First-principles data

Within HSE06 on r2SCAN geometries, a Ga atom (neighbours O at 1.82, 1.84 and 1.90 Å; nearest metal In at 3.11 Å; 1.85 Å from the defect) with the most spin in its sphere at an O vacancy (charge +1; the missing O was bonded to 2 In and 1 Ga; nearest metals Ga at 1.9 Å, In at 2.1 Å, In at 3.0 Å, Ga at 3.7 Å and Ga at 3.7 Å) in glassy InGaZnO4 (remark: a learned potential made the glass; it may ionize in a larger cell; this form is never the stable one in HSE06) is found to have a net s spin on the atom (in its PAW sphere) of 0.107 electrons, a net p spin on the atom (in its PAW sphere) of 0.090 electrons and a net d spin on the atom (in its PAW sphere) of 0.008 electrons. Within HSE06-D3(BJ)//r2SCAN+rVV10, the reaction [C2H3O2]* + Ru(chd)(CO)3 → [C2H3O2]Ru(chd)(CO)2* + CO (Ru(chd)(CO)3 = tricarbonyl(1,3-cyclohexadiene)ruthenium) at a full inhibitor layer of acetic acid (bound by AcOH + OH* → C2H3O2* + H2O; 3.4 per nm²), less one molecule per cell, on a-SiO2 (4.1 OH/nm²) (surface cell area 1.45 nm²) (remark: not checked against measurements; from a constrained structure, not a true saddle; one patch of a glass that a learned potential made; the slab has a lower form) is found to have a transition-state energy (relative to the separated reactants) of 1.14 eV and an activation barrier (from the adsorbed state) of 1.84 eV.